Calculated properties

α-cristobalite SiO$_2$(101) surface, reconstructed and NH$_2$-decorated, after 1.2 HCl/nm² have adsorbed, 1.63 nm^2 surface supercell by HSE06//r2SCAN+rVV10 (remark: the surface is metastable, as it has a lower form) -> VBM of the upper half of the slab vs. vacuum -6.50 eV, conduction band minimum of the slab's upper half relative to vacuum -1.19 eV
fluorinated anatase TiO$_2$(001) with 4.7 terminal F per nm², after adsorption of 3.1 HF per nm², 1.28 nm^2 surface supercell by r2SCAN+rVV10 (remark: a rebuilt layer, which a real surface needn't reach) -> VBM of the upper half of the slab vs. vacuum -8.15 eV, conduction band minimum of the slab's upper half relative to vacuum -5.43 eV